Relaxed structures from a DFT study of interstitial Fe in Ta2O5 (C2/c)

They can include metastable forms and reference structures, such as a clean host or a free molecule. Learned potentials proposed many of the starting structures, and made any amorphous part.

A periodic cell (FeO50Ta20, charge +5, net moment 3 μB), relaxed in DD-RSH-CAM with forces of up to 0.14 eV/Å left:
71
Lattice="6.4114 -7.3006 0.0282 -7.7548 -2.4335 5.341 -5.068 -7.3006 -5.3974" pbc="T T T"
O 1.024 -13.959 -4.118
Ta -0.866 -13.493 -4.061
Ta -3.604 -10.855 -3.983
Ta -3.583 -6.371 -3.733
O -1.762 -10.057 -3.368
O -1.809 -14.96 -3.335
O 2.077 -11.841 -2.902
O -4.251 -9.401 -2.874
O -0.807 -12.41 -2.598
O -7.227 -10.019 -2.611
O -0.827 -7.519 -2.583
O -3.294 -11.801 -2.104
O 3.1 -9.358 -2
O -3.344 -6.961 -1.965
Ta -4.178 -13.328 -1.458
Ta -7.866 -8.589 -1.493
Ta -1.423 -10.915 -1.447
O -6.114 -7.871 -1.381
Ta -1.369 -6.004 -1.444
O 0.351 -10.29 -1.319
O 0.368 -5.344 -1.298
O -6.098 -12.906 -1.182
Ta 2.14 -10.913 -1.202
Ta -4.365 -8.604 -1.208
Ta 2.133 -6.052 -1.153
O -2.635 -14.304 -0.705
O -8.828 -11.876 -0.72
O -2.476 -9.396 -0.685
O 4.007 -6.9 -0.656
O -2.441 -4.492 -0.711
O -4.995 -10.06 -0.165
O -4.958 -5.149 -0.202
O 1.478 -2.707 -0.187
O -4.946 -14.906 -0.095
O 1.513 -7.534 -0.103
O -1.641 -11.944 0.06
O -7.896 -9.497 0.093
O -1.461 -6.987 0.105
O -1.428 -2.096 0.122
O -7.779 -14.241 0.179
O -10.375 -10.13 0.621
O -3.996 -7.653 0.641
O -3.955 -2.77 0.602
O -4.201 -12.568 0.68
O 2.568 -5.154 0.669
Fe -6.064 -13.368 0.802
Ta -8.532 -10.934 1.225
Ta -2.093 -8.446 1.163
O -6.864 -6.769 1.238
Ta -8.636 -6.083 1.201
Ta -2.027 -3.579 1.157
O -0.358 -9.221 1.267
Ta -5.106 -6.141 1.31
O -6.718 -11.678 1.369
Ta 1.394 -8.596 1.414
O -0.302 -4.296 1.358
Ta -4.891 -10.741 1.552
O -3.076 -5.18 1.917
O -3.135 -10.041 1.996
O -9.637 -7.669 1.974
O -5.691 -9.368 2.539
O 0.744 -7.041 2.474
O -5.587 -4.649 2.478
O -8.616 -5.109 2.734
O -2.126 -7.584 2.794
O -4.589 -6.939 3.309
O -4.648 -2.114 3.284
Ta -2.891 -5.984 3.596
Ta -2.735 -10.891 3.911
O -0.968 -10.282 3.98
Ta -5.619 -3.689 4.024

A periodic cell (FeO50Ta20, charge +4, net moment 2 μB), relaxed in DD-RSH-CAM with forces of up to 0.21 eV/Å left:
71
Lattice="6.4114 -7.3006 0.0282 -7.7548 -2.4335 5.341 -5.068 -7.3006 -5.3974" pbc="T T T"
Ta -0.804 -13.425 -4.087
Ta -3.614 -10.884 -3.985
O -5.404 -6.753 -4.042
Ta -3.601 -6.279 -3.869
O -1.788 -14.916 -3.361
O -1.785 -10.058 -3.36
O 2.033 -11.763 -3.003
O -4.26 -9.432 -2.853
O -0.82 -12.416 -2.567
O -7.22 -10.002 -2.644
O -0.823 -7.539 -2.626
O -3.309 -11.833 -2.085
O 3.099 -9.359 -1.985
O -3.331 -6.915 -2.031
Ta -7.84 -8.578 -1.504
Ta -1.415 -6.045 -1.467
Ta -4.135 -13.395 -1.409
Ta -1.452 -10.928 -1.445
O -6.095 -7.864 -1.366
O 0.331 -10.308 -1.305
Ta -4.322 -8.536 -1.253
O 0.339 -5.373 -1.315
Ta 2.128 -10.9 -1.243
Ta 2.101 -6.053 -1.16
O -6.069 -12.833 -1.147
O -2.553 -14.307 -0.7
O -8.871 -11.848 -0.736
O -2.472 -9.384 -0.699
O 4.002 -6.895 -0.657
O -2.471 -4.518 -0.724
O -4.965 -9.998 -0.15
O -4.938 -5.151 -0.216
O 1.465 -2.69 -0.163
O 1.502 -7.54 -0.1
O -5.061 -14.797 -0.042
O -1.703 -11.938 0.081
O -7.871 -9.519 0.067
O -1.472 -7.017 0.089
O -1.458 -2.151 0.103
O -7.646 -14.162 0.219
O -10.372 -10.085 0.592
O -3.966 -7.628 0.646
O -3.972 -2.785 0.59
Fe -6.029 -13.431 0.654
O -4.302 -12.584 0.691
O 2.55 -5.142 0.657
Ta -8.525 -10.977 1.192
Ta -2.09 -8.479 1.184
Ta -8.547 -6.123 1.234
Ta -2.063 -3.644 1.176
O -6.719 -11.749 1.326
O -0.339 -9.208 1.286
O -6.787 -6.75 1.285
Ta -5.005 -6.096 1.33
Ta 1.432 -8.586 1.415
O -0.318 -4.316 1.354
Ta -4.933 -10.754 1.511
O -3.157 -10.047 1.985
O -9.597 -7.642 1.975
O -3.086 -5.204 2.008
O 0.74 -7.059 2.501
O -5.597 -4.622 2.478
O -5.717 -9.401 2.55
O -8.61 -5.103 2.728
O -2.122 -7.564 2.783
O -4.64 -2.102 3.292
O -4.6 -6.956 3.352
Ta -2.894 -6.079 3.777
Ta -2.77 -10.906 3.931
O -0.992 -10.285 3.993
Ta -5.631 -3.669 4.027

A periodic cell (FeO50Ta20, charge +4, net moment 4 μB), relaxed in DD-RSH-CAM with forces of up to 0.37 eV/Å left:
71
Lattice="6.4114 -7.3006 0.0282 -7.7548 -2.4335 5.341 -5.068 -7.3006 -5.3974" pbc="T T T"
Ta -0.819 -13.401 -4.127
O -5.376 -6.704 -4.106
Ta -3.61 -10.853 -4.004
Ta -3.581 -6.379 -3.719
O -1.788 -14.904 -3.367
O -1.771 -10.04 -3.375
O 2.065 -11.853 -2.887
O -4.255 -9.401 -2.868
O -0.799 -12.386 -2.611
O -7.218 -9.985 -2.62
O -0.829 -7.511 -2.609
O -3.289 -11.786 -2.109
O 3.099 -9.38 -2.008
O -3.335 -6.967 -1.957
Ta -1.418 -10.903 -1.458
Ta -7.865 -8.535 -1.508
Ta -4.178 -13.284 -1.429
O -6.101 -7.861 -1.362
Ta -1.376 -6.016 -1.444
O 0.357 -10.289 -1.314
O 0.362 -5.352 -1.317
O -6.085 -12.837 -1.241
Ta 2.145 -10.922 -1.19
Ta -4.364 -8.613 -1.202
Ta 2.128 -6.061 -1.182
O -2.599 -14.28 -0.708
O -8.866 -11.828 -0.744
O -2.467 -9.395 -0.693
O 3.984 -6.926 -0.676
O -2.45 -4.516 -0.708
O -4.983 -10.08 -0.172
O -4.942 -5.149 -0.184
O 1.464 -2.686 -0.189
O -4.99 -14.873 -0.059
O 1.487 -7.541 -0.119
O -7.759 -14.242 0.124
O -1.643 -11.936 0.051
O -7.898 -9.474 0.069
O -1.45 -7.004 0.098
O -1.45 -2.161 0.106
O -10.378 -10.117 0.618
O -3.984 -7.66 0.641
O 2.518 -5.154 0.647
O -3.955 -2.768 0.614
O -4.221 -12.612 0.657
Fe -6.153 -13.437 0.812
Ta -8.528 -10.927 1.194
Ta -2.078 -8.468 1.17
Ta -8.591 -6.101 1.191
Ta -2.07 -3.645 1.217
O -6.729 -11.693 1.342
O -0.333 -9.202 1.289
O -6.82 -6.749 1.264
Ta -5.031 -6.123 1.347
Ta 1.426 -8.552 1.419
O -0.308 -4.297 1.367
Ta -4.881 -10.786 1.541
O -3.138 -10.058 1.977
O -9.633 -7.664 1.966
O -3.106 -5.199 1.981
O -5.698 -9.412 2.526
O 0.756 -7.043 2.523
O -5.613 -4.627 2.476
O -8.618 -5.109 2.715
O -2.138 -7.573 2.768
O -4.616 -6.961 3.318
O -4.634 -2.093 3.29
Ta -2.873 -6.068 3.768
Ta -2.739 -10.925 3.936
O -0.982 -10.278 3.997
Ta -5.611 -3.665 4.01
